Within LDA (VWN), TiPt5P [P4/mmm] is found to have a density of states within about 0.2 eV of the Fermi energy of 0.617 states/eV per atom.
La4Sc [R-3m] was studied in PBEsol, where its density of states within about 0.2 eV of the Fermi energy equals 1.681 states/eV per atom, its G_VRH equals 18.08 GPa, its aggregate Young's modulus Y (VRH) equals 45.11 GPa, its C11 equals 59.90 GPa, its C12 equals 18.49 GPa and its C13 equals 11.92 GPa.
Within WC, Ti2CoGa [F-43m] is found to have a density of states within about 0.2 eV of the Fermi energy of 0.894 states/eV per atom, an average Fermi velocity of 1.476 10⁵ m/s, a spin polarisation of the electronic states near the Fermi level of 98.74 % and a maximum spin magnetic moment on a single atom of 1.058 μB.
Within PBEsol, YScZn2 [Fm-3m] is found to have a density of states within about 0.2 eV of the Fermi energy of 1.057 states/eV per atom, an average Fermi velocity of 2.802 10⁵ m/s, a ħω_p (directional average) of 3.868 eV and a mean ρ_0 × λ over crystal directions of 11.76 10⁻¹⁶ Ω m².
Within HISS, Zr2WIn [P4/mmm] is found to have a density of states within about 0.2 eV of the Fermi energy of 0.380 states/eV per atom, an average Fermi velocity of 5.495 10⁵ m/s, a G_VRH of 50.52 GPa, an aggregate Young's modulus Y (VRH) of 135.1 GPa, a C11 of 232.4 GPa and a C12 of 105.4 GPa.
Cu3AgIn [Cm] (at a pressure of 5 GPa) was studied in r2SCAN, where its density of states within about 0.2 eV of the Fermi energy equals 0.269 states/eV per atom.
Within PBEsol, Zn2LaInSi [I4mm] is found to have a density of states within about 0.2 eV of the Fermi energy of 0.360 states/eV per atom, a ħω_p (directional average) of 3.617 eV, an ab-plane unscreened plasma frequency of 3.925 eV, a Drude plasma frequency for light polarized along c of 2.905 eV, a mean ρ_0 × λ over crystal directions of 22.43 10⁻¹⁶ Ω m² and a ρλ figure of merit for basal-plane transport of 19.60 10⁻¹⁶ Ω m².
Within PBEsol, Ta3MoCo2 [Fmm2] is found to have a density of states within about 0.2 eV of the Fermi energy of 0.887 states/eV per atom.
Within OFR2, TaNbAgNi [P4mm] is found to have a density of states within about 0.2 eV of the Fermi energy of 0.804 states/eV per atom and an average Fermi velocity of 2.677 10⁵ m/s.
Within optB88-vdW, ordered IrGa0.5Al0.5 [P4/mmm] is found to have a density of states within about 0.2 eV of the Fermi energy of 0.462 states/eV per atom and an average Fermi velocity of 3.232 10⁵ m/s.
Nb2Ni [I4/mcm] (biaxial ε_∥ = +0.8%, (100) plane) was studied in WC, where its density of states within about 0.2 eV of the Fermi energy equals 1.212 states/eV per atom.
Ta2PtPd [Cmmm] (biaxial ε_∥ = +1%, (001) plane) was studied in PBEsol, where its density of states within about 0.2 eV of the Fermi energy equals 0.633 states/eV per atom, its average Fermi velocity equals 5.479 10⁵ m/s and its direction-averaged in-plane stress σ_ip (positive for tension) equals 5.061 GPa.
TiNbV4 [F-43m] (in the unit cell of TiNbCr4) was studied in PBEsol+SOC, where its density of states within about 0.2 eV of the Fermi energy equals 1.600 states/eV per atom.
Within r2SCAN, Hf4AuGaN2 [P-6m2] is found to have a density of states within about 0.2 eV of the Fermi energy of 0.309 states/eV per atom.
Sc3As2S [Immm] (-1% biaxial strain in the (100) plane) was studied in r2SCAN (remark: doubtful: the average over energy may be far from the value at the Fermi level itself, and can even change the other way), where its density of states within about 0.2 eV of the Fermi energy equals 0.289 states/eV per atom.
Within r2SCAN, AgErTe2 [R-3m] (remark: doubtful: the cell isn't fully relaxed) is found to have a density of states within about 0.2 eV of the Fermi energy of 1.163 states/eV per atom, an average Fermi velocity of 0.437 10⁵ m/s, a spin polarisation of the electronic states near the Fermi level of -92.38 % and a maximum spin magnetic moment on a single atom of 2.822 μB.
PtTe [R-3m] (biaxial ε_∥ = -1.6%, (0001) plane) was studied in r²SCAN+D3(BJ), where its density of states within about 0.2 eV of the Fermi energy equals 0.437 states/eV per atom, its average Fermi velocity equals 8.341 10⁵ m/s, its strain energy per atom equals 5.948 meV atom⁻¹ and its direction-averaged in-plane stress σ_ip (positive for tension) equals -2.590 GPa.
WPtNi2 [I-4m2] was studied in r2SCAN, where its density of states within about 0.2 eV of the Fermi energy equals 0.623 states/eV per atom and its average Fermi velocity equals 3.324 10⁵ m/s.
Within MN15-L, 1T-VSe2 (under biaxial strain of +1.6% in the (0001) plane, other dimensions fixed) is found to have a density of states within about 0.2 eV of the Fermi energy of 0.471 states/eV per atom, an average Fermi velocity of 1.826 10⁵ m/s, a spin polarisation of the electronic states near the Fermi level of 85.03 % and a maximum spin magnetic moment on a single atom of 1.662 μB.
Within r²SCAN+SOC, Pd3Hg [I4/mmm] is found to have a density of states within about 0.2 eV of the Fermi energy of 0.688 states/eV per atom and an average Fermi velocity of 3.432 10⁵ m/s.
Within LDA, cubic TiAl3 (under biaxial strain of +1% in the (001) plane, other dimensions fixed) is found to have a density of states within about 0.2 eV of the Fermi energy of 0.610 states/eV per atom and an average Fermi velocity of 5.100 10⁵ m/s.
Within rev-vdW-DF2, BaSi [Imma] is found to have a density of states within about 0.2 eV of the Fermi energy of 0.329 states/eV per atom and an average Fermi velocity of 5.621 10⁵ m/s.
WVSiGe [Pmm2] was studied in v2-sregTM, where its density of states within about 0.2 eV of the Fermi energy equals 0.630 states/eV per atom.
AlB2-type ZrB2 [P6/mmm] (-2.4% strain applied along the [1-100] axis) was studied in PBEsol, where its density of states within about 0.2 eV of the Fermi energy equals 0.095 states/eV per atom, its strain energy per atom equals 10.50 meV atom⁻¹ and its σ_uniaxial (tensile > 0) equals -14.11 GPa.
IrRhAl4 [C2/m] was studied in HISS, where its density of states within about 0.2 eV of the Fermi energy equals 0.132 states/eV per atom.
Within HSE06, ScCu5S [P4/mmm] (in the unit cell of ScPd5S) is found to have a density of states within about 0.2 eV of the Fermi energy of 0.444 states/eV per atom.
YZn3Al2 [P6/mmm] was studied in PBEsol, where its density of states within about 0.2 eV of the Fermi energy equals 0.492 states/eV per atom, its G_VRH equals 46.07 GPa, its aggregate Young's modulus Y (VRH) equals 116.5 GPa, its C11 equals 140.3 GPa, its C12 equals 49.46 GPa and its C13 equals 49.27 GPa.
La7Zn [Fm-3m] was studied in PBEsol (remark: doubtful), where its density of states within about 0.2 eV of the Fermi energy equals 0.992 states/eV per atom.
MgNiZn [Imma] was studied in SCAN+rVV10, where its density of states within about 0.2 eV of the Fermi energy equals 0.411 states/eV per atom.
CoNiGe4 [R-3m] was studied in r²SCAN-L, where its density of states within about 0.2 eV of the Fermi energy equals 0.321 states/eV per atom.
Within r2SCAN, HfPdNi2Ge2 [P4mm] (biaxial ε_∥ = +3%, (001) plane) is found to have a density of states within about 0.2 eV of the Fermi energy of 0.868 states/eV per atom, a ħω_p (directional average) of 4.030 eV, an ab-plane unscreened plasma frequency of 4.313 eV, a Drude plasma frequency for light polarized along c of 3.396 eV, a mean ρ_0 × λ over crystal directions of 10.24 10⁻¹⁶ Ω m² and a ρλ figure of merit for basal-plane transport of 9.525 10⁻¹⁶ Ω m².
MnRh2Si [Fm-3m] was studied in HSE06, where its density of states within about 0.2 eV of the Fermi energy equals 0.231 states/eV per atom, its spin polarisation of the electronic states near the Fermi level equals 86.89 % and its maximum spin magnetic moment on a single atom equals 4.133 μB.